Calculations on NbO in #221 with r²SCAN+rVV10 yield a near-Fermi-level density of states (DOS, window half-width ≈ 0.4 eV) of 0.367 states/eV per atom.